DFT results

Compound & System & Theory & Remark & r_min(Be–Si), charge state q = 0 [Å] & off-center displacement of Be (charge state 0) [Å] \\
\hline
c-Si & Be_Si center & DFT (r2SCAN) & this charge state isn't settled & 2.18 & 0.03 \\